DFT results

hydrogen interstitial (H_i) in a-In-Ga-Zn-O with In:Ga:Zn = 1:2:1, charge -1, with H bonded to Ga at 1.54 Å, and 2.48 Å from the nearest O; r2SCAN (remark: a learned potential made the glass; this method's wavenumbers just missed their lab check); highest harmonic wavenumber of H: 2050 cm-1; Bader charge of H: -0.39 e